First-principles data

BaMg<sub>2</sub>S<sub>3</sub> (space group Immm, orthorhombic) was studied in PBEsol, where its cell volume per atom equals 22.6 Å^3/atom.